Computed values

LDA run on Nb6MoCr in I4/mmm finished: density of states N(E) averaged over approximately E_F ± 0.2 eV = 1.049 states/eV per atom
GW (G0W0 from r2SCAN) run on Cd2MgZn3O6 in Cm finished: calculated band-gap energy = 1.86 eV
HSE12 run on Zr2PdAl2 (100) surface in P4/mbm, 16.2 Å thick film finished: calculated band-gap energy = 0.00 eV
AM05 run on SbFeO2F2 in C2/c, Hf on the Sb site, 1/6 substitution (remark: doubtful: it includes the strain energy of another functional's geometry) finished: substitution energy E_sub = -5.57 eV
MS-B86bl run on ordered In0.2Al0.8As0.6Sb0.4 (010) surface in Cm, 8.4 Å thick film finished: electron affinity (EA) = 3.95 eV
optB88-vdW run on W3VS6Se2 in Imm2, neutral antisite S on the Se sublattice, 24 atoms/cell finished: density of states N(E) averaged over approximately E_F ± 0.4 eV = 0.323 states/eV per atom
HISS run on YGe3 in Cmcm finished: density of states N(E) averaged over approximately E_F ± 0.2 eV = 0.249 states/eV per atom
r2SCAN+rVV10 run on IrNiCu2 (110) surface in P4mm, 9.2 Å thick film finished: work function φ = 5.10 eV
MACE-MPA-0 (machine-learned potential) run on TiPd2Zn3 (110) surface in P4mm, 9.0 Å thick film finished: E_surf = 1.08 J/m2
HSE06 run on BaPtBiO6 in P312, neutral Pt self-interstitial, 27 atoms/cell finished: density of states N(E) averaged over approximately E_F ± 0.4 eV = 0.245 states/eV per atom
PBEsol run on pyrite-type PdN2 (remark: doubtful) finished: E_f = 0.35 eV atom⁻¹
PBEsol run on Cr3GaC2 in P6_3/mmc, neutral C monovacancy, 48 atoms/cell finished: density of states N(E) averaged over approximately E_F ± 0.4 eV = 0.957 states/eV per atom, spin polarisation near the Fermi level = 8.57 %, net spin magnetic moment per cell = 9.82 μB, maximum local spin moment = 0.825 μB